ωB97M-V/SMD//B3LYP-D4 with no outer waters predicts that [Co(C3H6NO2)(H2O)4]+ in aqueous media (octahedral, quartet, ligand bound by 1 amine N and 1 carboxyl O; ligand, in any protonation state: L-alaninate) has a WBI of the Co–O bond to the ligand's carboxyl group of 0.20, a Wiberg bond index between Co and the amine N of the ligand of 0.22, a lowest Co–H2O bond order (Wiberg) of 0.14 and a Co–H₂O Wiberg bond order (highest value) of 0.15.
scalar-relativistic LDA predicts that the isolated neutral Se–Sn diatomic system (lowest-energy electronic solution found, vs. two non-interacting atoms) (remark: not checked against measurements) has an interaction energy at a separation of 2.2 Å of -5.622 eV.
HSE06-D3(BJ)//r2SCAN+rVV10 gives the reaction [C4H12NSi]* + CoCp(CO)2 → [C4H12NSi]Co(C5H5)(CO)* + CO (CoCp(CO)2 = dicarbonyl(cyclopentadienyl)cobalt) at a full inhibitor layer of bis(dimethylamino)dimethylsilane (bound by SiMe2(NMe2)2 + H* → SiC4H12N* + C2H7N; 0.7 per nm²) on SiOCH model surface of methylated a-SiO2 (2.8 Si-CH3/nm², 1.4 OH/nm²) (cell footprint 1.45 nm²) (remark: not checked against measurements; its electronic state is in doubt; one patch of a glass that a learned potential made; the slab may have a lower form) an apparent barrier (transition state vs. separated reactants) of 1.09 eV and a reaction barrier from the adsorbed state of 1.70 eV.
r2SCAN+rVV10 predicts that Ba-alloyed SrTiO3 perovskite with 3 Ba on the Sr sublattice per 4 formula units (lowest arrangement found, (001) film at 0% biaxial strain, space group Pm, pseudocubic axes a ≤ b) (remark: not checked against measurements; for one orientation of the dopants; omits the quantum motion that keeps real SrTiO3 non-polar; includes local shifts around the defects) has an average polar displacement of Ti along a of 0.092 Å, an average polar displacement of Ti along b of 0.092 Å and a c component of the average Ti polar displacement of 0.091 Å.
rev-vdW-DF2 predicts that substitutional Pt (Ru site, 4.2 Å deep) in Ru/Si-terminated RuSi(110) (CsCl prototype) has a height of the platinum atom over the uppermost atoms of the pristine surface of -4.26 Å, a distance of Pt from the ideal lattice position of 0.01 Å, a nearest-neighbor Pt–Si distance of 2.59 Å, a nearest-neighbor Pt–Ru distance of 2.86 Å, a Bader effective charge of Pt of -1.00 e and a maximal displacement magnitude among host atoms of 0.11 Å.
ωB97M-V/SMD//B3LYP-D4 predicts that the aqueous cleavage of the Si-O bond of Si(OH)3-OSi(OH)3 (a cluster model of SiO2) by HF2⁻ (no further explicit waters, etchant at 1 mol/L, associative path) (remark: this method missed its lab check; with so few waters the separated reactants lie too high, so the etchant seems too reactive) has a ΔE‡_elec(gas) contribution to ΔG‡ (25 °C) of 86.7 kJ/mol, a ΔΔG‡_solv (continuum model, 25 °C) of -43.1 kJ/mol, a zero-point correction to the Gibbs free energy barrier at 25 °C of -0.6 kJ/mol, a thermal enthalpy contribution to the Gibbs free energy of activation at 25 °C of -0.9 kJ/mol and an entropic contribution (−TΔS‡) to the Gibbs free energy of activation at 25 °C of 1.8 kJ/mol.
ωB97X-D3(BJ) gives gaseous MoF5 (name: molybdenum pentafluoride) a distance from the Mo centre to the nearest ligand F atom of 1.790 Å, a longest centre–ligand distance r_max(Mo–F) of 1.865 Å, a minimum F-Mo-F angle of 90 deg and a largest angle subtended at Mo by two F atoms of 179 deg.
HSE06+D3(BJ) gives a Se vacancy with added O near the interface of amorphous HfO2 on monolayer WSe2 (1.6 Å into the monolayer WSe2 from interface 1) (remark: one site in one model; not checked against measurements) a passivation reaction energy (negative if exothermic) exchanging atoms with O2 molecules (Fermi level at mid-gap of monolayer WSe2) of -4.50 eV and a passivation reaction energy (negative if exothermic) from H2O, releasing H2 (Fermi level at mid-gap of monolayer WSe2) of -1.88 eV.
PBEsol predicts that a CoSi2(3 7 5) slab (fluorite-type, no reconstruction, stepped surface with (111) terraces ending in a full Si-Co-Si layer, edge termination ranked third in stability by PBEsol at the midpoint of the chemical potential range, minimum coordination number 4 (on Co), Si-deficient by 1 atom per period with respect to the crystal and its terraces) (remark: not checked against measurements) has a surface energy per unit area (chemical potentials midway between the pure elements' limits) of 2.21 J/m^2.
ωB97X-D3(BJ) predicts that gaseous RuClBr⁺ (quartet, cation of: bromochlororuthenium) has a distance between Ru and Cl of 2.108 Å, a distance between Ru and Br of 2.241 Å and a θ(Br–Ru–Cl) of 107 deg.
B3LYP-D4/C-PCM predicts that the second transition state for Ga–N bond cleavage in GaCl2(H2O)-NH2 (GaN cluster model) by HBr in aqueous solution (3 further explicit waters, etchant at 1 mol/L, its parts already together, a path on which the metal first binds the new group; at this point: Ga-N breaks and H transfer) has a Ga–N distance to the leaving group of 2.840 Å and a modulus of the imaginary frequency ω_i of 156 1/cm.
Measurements on GaSb (F-43m) find a = 6.09 Å (cubic, single crystal). r2SCAN predicts that GaSb has an a of 6.136 Å.